We ran r2SCAN+rVV10 with HSE06 band edges on Fm-3m BaF2(110) on I4/mmm Ba2ZrO4(001) and found that its valence band step from the substrate to the film is -3.59 eV and its conduction band step from the substrate to the film is 0.634 eV. We ran HSE06 + spin-orbit coupling on the Hg0.375Zn0.5Cd0.125Te/Hg0.375Cd0.625Se0.5625Te0.4375 interface, coherently strained to (001)-oriented CdTe and found that its conduction band step from the first layer to the second layer is -0.493 eV, its valence band step from the second layer to the first layer is 0.241 eV, its calculated bandgap of the first layer is 0.668 eV and its calculated bandgap of the second layer is 0.416 eV. When Pnma SrHfO3(010) on Fm-3m LiF(100) is calculated with r2SCAN+rVV10 with HSE06 band edges, the valence band step from the substrate to the film is 3.01 eV and the conduction band step from the substrate to the film is -3.09 eV. We ran r2SCAN+rVV10 with HSE06 band edges on GaS on SnS2 and found that its conduction band step from the bottom layer to the top layer is 1.41 eV. When the AlxGa1−xN (x = 0.4375)/AlxGa1−xN (x = 0.625) interface, coherently strained to (0001)-oriented AlN is calculated with HSE06 + spin-orbit coupling (remark: this method failed a lab check: barrier for holes), the valence band step from the second layer to the first layer is 0.154 eV. We ran r2SCAN+rVV10 with HSE06 band edges on a Fm-3m NaCl(110)/Fm-3m CeO2(110) heterostructure and found that its valence band step from the substrate to the film is 0.123 eV and its conduction band step from the substrate to the film is 3.33 eV. When Pna21 ZnGeN2(100) on P63/mmc MoTe2(0001) is calculated with r2SCAN+rVV10 with HSE06 band edges, the valence band step from the substrate to the film is -1.36 eV and the conduction band step from the substrate to the film is 0.691 eV. We ran r2SCAN+rVV10 on P42/mnm GeO2(110) on F-43m ZnSe(110) and found that its W_sep is 0.283 J m⁻², its closest atomic contact across the interface is 2.19 angstrom and its interfacial dipole shift is -0.266 eV. When the NaSbO3/PbTixGe1−xO3 (x = 0.25) interface, coherently strained to (001)-oriented SrHf0.25Ti0.75O3 is calculated with a dielectric-dependent hybrid + spin-orbit coupling, the valence band step from the second layer to the first layer is -1.71 eV, the calculated bandgap of the first layer is 2.94 eV and the calculated bandgap of the second layer is 2.46 eV. We ran r²SCAN on Nb6SnC2P3 (P-6m2) and found that its shear elastic modulus is 107 GPa and its elastic modulus (E) is 271 GPa. When a film of P-4m2 HgCdTe2(001) [zincblende (100)] on I4/mmm Sr4As2O(001) is calculated with r2SCAN+rVV10, the W_sep is 0.707 J m⁻², the closest atomic contact across the interface is 2.63 angstrom and the interfacial dipole shift is 1.52 eV. We ran r2SCAN+rVV10 with HSE06 band edges on Fm-3m Pt(100)/F-43m GaSb(100) (remark: this method failed a lab check: a barrier's change between two metals on one substrate) and found that its Ec − EF at the interface is 0.750 eV and its EF − Ev at the interface is -0.135 eV. We ran r2SCAN+rVV10 with HSE06 band edges on a Fm-3m LiI(110)/I-42d CuInTe2(110) heterostructure, fit 2 and found that its valence band step from the substrate to the film is -1.71 eV and its conduction band step from the substrate to the film is 2.43 eV. When I4/mmm NbGa3(101)/P63/mmc BN(0001) is calculated with r2SCAN+rVV10 with HSE06 band edges (remark: this method failed a lab check: a barrier's change between two metals on one substrate), the Ec − EF at the interface is 2.74 eV and the EF − Ev at the interface is 2.77 eV. We ran r²SCAN on 3C-SiC (F-43m) and found that its energy liberated by reaction with solid Al is 0.00 eV per Al atom and its weight gain in the first step of aluminum uptake is 0.0 %. When the InxGa1−xAs (x = 0.6875)/In0.1875Al0.8125As0.875Sb0.125 interface, coherently strained to (001)-oriented In0.75Al0.25As is calculated with HSE06 + spin-orbit coupling, the conduction band step from the first layer to the second layer is 0.951 eV, the valence band step from the second layer to the first layer is 0.155 eV, the calculated bandgap of the first layer is 0.405 eV and the calculated bandgap of the second layer is 1.51 eV. We ran r²SCAN on SrLa4AcGa5HfO18 (P1) (no spin) and found that its formation energy per atom is -3.06 eV atom⁻¹. When Nb(110) on Al2O3(11−20) (corundum type) is calculated with r2SCAN+rVV10 (remark: this method failed a lab check: a work of adhesion's change between two substrates), the W_sep is 2.25 J m⁻², the min(W_sep, 2γ_metal) is 2.25 J m⁻² and the contact angle θ is 95.2 degrees. When P-3m1 Sc2C(01-11) on F-43m ZnS(110) is calculated with r2SCAN+rVV10, the closest atomic contact across the interface is 2.04 angstrom and the interfacial dipole shift is -0.927 eV. When a film of P63/mmc PtSb(10-10) on Fm-3m Li2Te(111), fit 2 is calculated with r2SCAN+rVV10 (remark: this method failed a lab check: work of separation), the W_sep is 0.434 J m⁻². We ran r2SCAN+rVV10 on a film of P4/nmm AgLaOS(001) on Amm2 BaTiO3(100) and found that its W_sep is 1.30 J m⁻², its closest atomic contact across the interface is 2.20 angstrom and its interfacial dipole shift is 2.19 eV. When a film of F-43m CdTe(111)B on Pnma SnSe(100) is calculated with r2SCAN+rVV10, the W_sep is 0.226 J m⁻², the closest atomic contact across the interface is 3.52 angstrom and the interfacial dipole shift is -0.0199 eV. When P21/m MoTe2(001)/Pmc21 AlGaN2(010) [wurtzite (10-10)] is calculated with r2SCAN+rVV10 with HSE06 band edges (remark: this method failed a lab check: a barrier's change between two metals on one substrate), the Ec − EF at the interface is 2.41 eV and the EF − Ev at the interface is 1.98 eV. We ran r2SCAN with HSE06 band edges on Au on InGaP2(001) (remark: this method failed a lab check: a barrier's change between two contacts on one III–V crystal; this method failed a lab check: a barrier's change between two nitrides or other such compounds on Si or Ge) and found that its Ec − EF at the interface is 1.03 eV and its EF − Ev at the interface is 0.701 eV.